First-principles data

amorphous InGaZnO_x (In/Ga/Zn molar ratio 5/1/6), O atom (neighbours Zn at 1.96 Å (which has 4 O), Zn at 2.00 Å (4 O), In at 2.14 Å (5 O), In at 2.35 Å (6 O)), melt-quench model no. 5, without defects / DFT (r2SCAN) (remark: not checked against measurements; a learned potential made the glass) / initial-state O 1s core-level binding energy shift relative to the O average in the defect-free film 0.04 eV
Zr_Si substitutional defect near the interface of Hf0.5Zr0.5O2(100) in its orthorhombic phase on amorphous SiO2, 1.5 Å deep in the a-SiO2 layer measured from interface 1, bonded to 4 O / HISS (remark: one site in one model; one charge is only metastable; the same calculation in HSE06 missed its lab check) / trap energy above the o-Hf0.5Zr0.5O2 valence band maximum, -1/-2 transition 6.68 eV
amorphous InGaZnO_x (In/Ga/Zn molar ratio 1/1/2), Zn atom (bonded to 4 O; to 5 O without the defect; 2.33 Å from the defect) at an O vacancy (charge +2; the missing O was bonded to 1 Ga and 3 Zn; nearest metals Zn at 2.1 Å, Zn at 2.3 Å, Ga at 2.9 Å, Zn at 2.9 Å and Zn at 3.4 Å) / LAK on r²SCAN geometries (remark: such values missed their lab check; a learned potential made the glass) / ⁶⁷Zn NQCC (C_Q) -16.5 MHz
gas-phase dissociative electron attachment e⁻ + Sn(vinyl)3 → Sn(vinyl)2⁻ + C2H3 / CCSD(T)//ωB97X-D3(BJ) (remark: not checked against measurements) / thermochemical onset at 0 K 0.82 eV
magnesium and silicon co-doped Al0.67Sc0.33N, rocksalt phase, at 8.33% and 8.33% of the cation sites, respectively, stress-free, Al24Sc16Si4Mg4N48 SQS supercell, one configuration / DFT-PBEsol (remark: the same calculation in HSE06 missed its lab check) / calculated energy gap (counting any defect levels) 1.20 eV
antipolar orthorhombic (Pbca) ZrO2 with La on 12.5% of the cation sites and compensating vacancies on 3.12% of the O sites, clamped to the polar phase's (111) plane at +2% biaxial strain, in its own lowest orientation, one quasi-random Zr28La4O62 cell / DFT (LDA) (remark: not checked against measurements) / min(apc, bpc, cpc) 5.132 Å / middle pseudocubic lattice parameter 5.157 Å / long-axis lattice parameter of the pseudocubic cell 5.239 Å
sapphire (Al2O3), nickel-for-aluminum substitution (Ni_Al), charge 0, spin 1/2, about C1 symmetry, nucleus: O with 3 Al at 1.84 to 1.94 Å and 1 Ni at 1.94 Å, 1.94 Å from the atom with the most spin / PBEsol on HSE06 geometries (remark: the sign means little, as η is near 1) / ¹⁷O CQ -3.50 MHz
BeTe(100) slab [F-43m, #216], slab thickness 19.8 Å, surface cell 1×1, ions relaxed, plane spacing d = 1.42 Å at the cut, as-cut terminations Be and Te, Te side, Be atom at depth 1.37 Å (outermost atom at 0) / DFT (r2SCAN) (remark: the clean faces are a reconstruction, which may need heat to form; may depend on the slab's thickness) / outward displacement from the ideal bulk position 0.02 Å / in-plane shift Δr∥ from the bulk lattice site 0.00 Å / net Bader charge 1.52 e / closest Be-Te contact 2.424 Å
O interstitial close to the Si(001)/Si4O5N2 interface, 1.4 Å into the Si from interface 1, bonded to 2 Si at charge 0, Fermi level at the VBM of Si, against O2 molecules / hybrid DFT (HSE06) (remark: one site in one model; the defect moves or rebonds away from this site; not checked against measurements) / ΔEf, charge state 0 -4.04 eV
gaseous NbBr, name: niobium monobromide / binary-encounter-Bethe (BEB) theory on Hartree-Fock orbitals with an ωB97M-V threshold (remark: not checked against measurements) / total ionization cross section at an incident electron energy of 8 eV 0.207 Å² / total ionization cross section at an incident electron energy of 10 eV 0.909 Å² / total ionization cross section at an incident electron energy of 12 eV 2.02 Å²
a bilayer of PtSSe (Se-Pt-S from the bottom) on ZrS2 in AbC AbC stacking, sites lettered from the bottom, anions in capitals, strained to a common lattice / r²SCAN+rVV10 (remark: not checked against measurements) / vertical distance between the nearest atomic planes of adjacent layers 3.012 Å / ΔV (top vacuum − bottom vacuum) -683.6 mV / rigid-layer shear mode frequency 19.5 cm^-1 / layer-breathing mode (LBM) frequency for rigid layers 32.9 cm^-1 / electron transfer from the bottom layer to the top layer -1.28 ×10¹² cm⁻²
cubic CaF2, pair made of an yttrium-for-calcium substitution and a fluorine monovacancy (Y_Ca–V_F), energetically preferred configuration in each charge state / DFT (r2SCAN) (remark: not checked against measurements) / relaxation volume (charge state -1, electron reservoir at the VBM) 8.9 Å^3 / relaxation volume for q = -1, EF at the CBM -1.9 Å^3
perovskite CaTiO3 with 1 Sc substituting for Ti and 1 H interstitial per 8 formula units, lowest-energy configuration found, zero stress, space group P1, pseudocubic axes with a ≤ b ≤ c / DFT (LDA) (remark: the same calculation in PBEsol on the r2SCAN+rVV10 structure missed its lab check) / ion-clamped dielectric constant in the a direction 5.95 / ε^∞_bb 5.65 / clamped-ion dielectric constant in the c direction 5.79
amorphous InGaO_x (In/Ga = 2/1), hydroxyl's O at interstitial H (charge +1) / LAK with a full core hole on r²SCAN geometries (remark: such values missed their lab check; a learned potential made the glass; some sites include a lasting rearrangement of the glass) / 11-site average of the K-shell photoabsorption threshold Eth of O in 3-fold In coordination (0.25 Mb crossing, 1 eV smearing, calibrated to the experimental ZnO peak position) 533.43 eV / site-averaged oxygen K-edge X-ray absorption onset for the 3 atoms bound to 1 indium and 1 gallium (taken at 0.25 Mb after 1 eV broadening and calibration to the experimental peak of ZnO) 533.53 eV / site-averaged oxygen K-edge X-ray absorption onset for the 7 atoms bound to 1 indium and 2 gallium (taken at 0.25 Mb after 1 eV broadening and calibration to the experimental peak of ZnO) 534.03 eV / O K-edge XAS centroid (528–548 eV, 1 eV broadening, calibrated to the measured ZnO peak, averaged over 33 sites) 539.44 eV / centre of gravity of the oxygen K-edge X-ray absorption from 528 to 548 eV, with 1 eV broadening and the energy scale set by the measured ZnO peak, smallest of 33 site values 538.78 eV / highest O K-edge XAS centroid among 33 sites (528–548 eV window, 1 eV broadening, aligned to the experimental peak of ZnO) 540.21 eV
Mn_4 cluster on monolayer MoTe2, most stable three-dimensional or standing geometry / r²SCAN+rVV10 / min. d(Mn–Mn), intracluster 2.64 Å / nearest-neighbor distance to a surface Te atom 2.74 Å / Q_Bader of the cluster 1.10 e / total Hirshfeld spin moment of the cluster 8.6 μ_B / adhesion energy relative to the free cluster frozen in its supported geometry (positive = bound) 2.19 eV
Zn2SnO4 (P4122), with 6.25% of Zn replaced by Zr (1.5 × 10^21 cm^-3), ordered array of neutral impurities, 6 nearest-neighbor O, pure host's r2SCAN lattice, local symmetry 2, spin-orbit coupling neglected / LAK on r²SCAN geometries (remark: not checked against measurements; another form is close in energy, and other methods may prefer it) / electron–dopant coupling strength (RMS matrix element × cell volume, Δk = 0.81 Å⁻¹, 1.69 eV from the CB edge) 26 eV Å³
aqueous cleavage of the Si-C bond of SiH-CH2 at a corner of the cage Si4(CH2)6, whose other corners bear H (a cluster model of SiC) by HF, adduct-free direct pathway, 1 M etchant, 3 added explicit waters / ωB97M-V/SMD//B3LYP-D4 (remark: this method missed its lab check) / gas-phase electronic energy component of the Gibbs free energy of activation at 25 °C 234.0 kJ/mol / solvation part of ΔG_act (continuum model, T = 25 °C) -87.5 kJ/mol / zero-point vibrational energy (ZPVE) contribution to the Gibbs energy of activation at 25 °C -2.3 kJ/mol / thermal correction to ΔH‡ at 25 °C (ZPE not included) 8.7 kJ/mol / entropic component of the activation free energy (−TΔS, 25 °C) 30.8 kJ/mol
fluorinated bixbyite In2O3(111) surface (3.4 bridging F/nm²), surface In atom (bonded to 5 O, and to Cl of the adsorbate; 1.3 Å below the adsorbate-free surface's top heavy atom) beside reacted SiMe3Cl (split into C3H9FSi (with F from the slab, with no bond to the surface) and Cl (on In)), at a coverage of 0.56/nm² / r²SCAN ΔSCF on r²SCAN+rVV10 geometries (remark: its lab check passed, but had no case like this; other products may be lower) / In 3d5/2 BE shift from the substrate signal 0.27 eV / In 3d5/2 initial-state shift vs. the substrate line 0.22 eV / In 3d5/2 core-level shift from the substrate line (final-state part only) 0.05 eV
TiSi [Pnma, #62], Si lattice sites left vacant at random, defect concentration 24% on the Si sublattice, 12.0 per 100 sites overall, FM starting configuration / DFT-PBEsol (remark: the lattice partly rebuilt itself on relaxing; a cell changed shape, which a film might not allow; not fully relaxed; relaxed without spin) / typical Si–Si nearest-neighbor distance 2.36 Å / typical separation of Si from its nearest Ti neighbour 2.50 Å / typical Ti–Ti nearest-neighbor distance 2.99 Å
a single Co adatom on Cu(100) with Co in a quarter of its top layer / r²SCAN+rVV10 (remark: this method missed its lab check on metal adatoms; the added element's arrangement is assumed) / energy change on adsorbing an isolated atom on the surface (negative if bound) -3.556 eV
NbSi2 [P6222, #180], oxygen trapped by the niobium vacancy, O in 3-fold Si coordination / DFT (r2SCAN) / O vibrational energy ħω (lowest of three modes, frozen host lattice) 44 meV / second-lowest of the three local vibrational mode energies of O (host atoms fixed) 54 meV / highest O vibrational frequency ħω in the rigid-lattice approximation 65 meV
In-adatom-stabilized clean InN(0001)-(2×2) surface, neutral Y atom on In's site, in-plane supercell area 1.30 nm² / RPBE//r²SCAN+rVV10 (remark: r2SCAN+rVV10 missed its lab check; its electronic state is in doubt) / layer-5-to-adatom-position segregation energy, negative if favored 3.37 eV / ΔE_seg, 5th atomic layer → outermost-layer site bearing an adatom (< 0 if favourable) 0.15 eV / threefold-site surface segregation energy relative to the fifth atomic layer (negative if favorable) -0.12 eV / segregation energy from the fifth to the third atomic layer (negative if favorable) -0.12 eV
Al(CH3)3(ads) → Al(CH3)2(ads) + CH3(ads) on Al3Ta(110) (Al termination, Br precoverage 7.2 nm⁻²), slab cell with a surface area of 1.4 nm² / optB88-vdW//rev-vdW-DF2 (remark: the same calculation in rev-vdW-DF2 missed its lab check on clean surfaces' barriers; the layer has a lower arrangement that the search missed; the surface itself rearranges; counts from the reactant's rearranged layer; may include a further rebuilding of the surface; any barrier to entering the layer is left out) / TS energy vs. gas-phase reactant -0.21 eV
3R-MoS2 [R3m, #160], gadolinium-for-molybdenum substitution (Gd_Mo), optimal growth conditions for doping, Gd at -6.14 eV and Mo at -2.97 eV on a chemical-potential scale where the pure elements are 0 / r²SCAN+rVV10 with HSE06 band edges (remark: an unsure finite-size correction; the guest's 4f shell is frozen; not checked against measurements) / defect formation energy ΔHD,q (q = -3, EF = EV) 6.62 eV
the first transition state in the aqueous cleavage of the Si-H bond of Si(CH3)3-H (a cluster model of hydrogen-rich SiC or SiCO) by OH⁻, 3 further explicit waters, etchant at 1 mol/L, associative path; at this point: Si-O forms / ωB97M-V/SMD//B3LYP-D4 / Wiberg bond order between the central Si and the leaving H 0.74 / IAO atomic charge at the Si centre 1.24 e / leaving H atom charge (IAO) -0.30 e / Si-O Wiberg bond order (forming bond) 0.19
transition state for the protolysis reaction Al(CH3)2Cl + (CH3)2NNH2 → Al(CH3N(CH3)NH)(CH3)Cl + CH4 in the gas phase, on the singlet surface / ωB97X-D3(BJ) / absolute value of the imaginary frequency 1490 cm^-1 / Al–H bond length (additional bond between the reactants) 1.78 Å / MBO(Al–H) for the additional bond between reactants 1 and 2 0.18 / Hirshfeld partial charge summed over the first reactant's atoms -0.06 e
anatase TiO2 [I41/amd, #141], pair made of an aluminum-for-titanium substitution and a nitrogen-for-oxygen substitution (Al_Ti–N_O), charge +4, C1 symmetry, local vibrational mode: the 3rd highest of 4 / DFT (r2SCAN) (remark: its lab check passed, but had no case like this; the structure may be metastable in r2SCAN; may lie within the host's longitudinal optical band) / change in harmonic vibrational frequency on ¹⁵N labelling of the ¹⁴N atom of the defect -3.7 cm^-1
ZrSi2 [Cmcm], Pd migration by the vacancy mechanism, on Si's site, paired with a vacancy of Si, axes c < a < b / DFT (r2SCAN) / Bader charge of Pd in the lowest-energy configuration -0.81 e / Pd magnetic moment in the lowest-energy configuration 0 μ_B / ground-state relaxation volume -3.1 Å^3 / nearest palladium-silicon separation in the lowest-energy state 2.55 Å / nearest palladium-zirconium separation in the lowest-energy state 2.88 Å
4H-SiC [P63mc], P on C's site next to interstitial C, on the quasi-cubic site of C, net spin 1 μB at charge +2 and 0 μB at charge +1, in a metastable form at charge +1 / r²SCAN + one-dimensional multiphonon theory with HSE06 coupling (remark: the pair isn't bound at some charges; such values missed their lab check badly, and real capture can be far faster) / σp(T = 300 K) for direct multiphonon capture of a hole at a defect of charge +1 3.2e-18 cm²
GaN, pair made of an arsenic-for-nitrogen substitution and a phosphorus-for-nitrogen substitution (As_N–P_N), charge +1, C1 symmetry, local vibrational mode: the 2nd highest of 3, in a phonon gap / PBEsol at r²SCAN's lattice (remark: its lab check passed, but had no case like this) / harmonic wavenumber ν̃ 456 cm^-1
C on Ga's site with added H near the interface of Si3N4 on the polar faces of GaN, Ga-face GaN(0001)/Si3N4, interface no. 1, 0.5 Å on the GaN side / hybrid DFT (HSE06) (remark: one site in one model; includes a wider rearrangement of the stack; not checked against measurements) / binding energy with respect to atomic H (positive = exothermic binding), q = +1 → +1 2.65 eV / binding energy with respect to atomic H (positive = exothermic binding), q = 0 → 0 3.74 eV / binding energy with respect to atomic H (positive = exothermic binding), q = -1 → -1 2.91 eV / binding energy with respect to atomic H (positive = exothermic binding), q = -2 → -2 3.47 eV / E_bind(H) (isolated-atom reference, exothermic positive, EF = E_CBM of GaN) 3.19 eV
clean (100) surface of MgO, reaction MgCl2* + THF(g) → MgCl2(THF)* at a top Mg atom (originally bonded to 5 O), 1.41 nm² slab cell / rev-vdW-DF2//r²SCAN+rVV10 (remark: not checked against measurements; a state may be metastable) / ligand-uptake reaction energy -1.01 eV